DFT results

- ZnRh2Se4 (space group Fd-3m): r2SCAN + spin-orbit coupling (remark: The undoped crystal's own electrons and holes change the coefficient by 10 μV/K or more up to 10¹⁹ per cm³ at 600 K and up to 10²⁰ at 900 K, and the second set's often at heavier doping and lower temperature too. Those values, of which some even have their sign reversed, hang on the gap, and on giving electrons and holes the same relaxation time. r2SCAN usually makes a gap too narrow. HSE06 gives these bands a gap of 1.17 eV) intrinsic conductivity per unit relaxation time (σ/τ) at T = 300 K 9.8e-05 ×10¹⁸ per Ω m s, intrinsic conductivity per unit relaxation time (σ/τ) at T = 600 K 0.081 ×10¹⁸ per Ω m s, intrinsic conductivity per unit relaxation time (σ/τ) at T = 900 K 0.87 ×10¹⁸ per Ω m s
- Mg(BF4)F (space group C2/c), electrons: r2SCAN + spin-orbit coupling 600 K Seebeck coefficient when doped to 1e+18 carriers per cubic centimeter -521 μV K⁻¹, 600 K Seebeck coefficient when doped to 1e+19 carriers per cubic centimeter -324 μV K⁻¹, 600 K Seebeck coefficient when doped to 1e+20 carriers per cubic centimeter -144 μV K⁻¹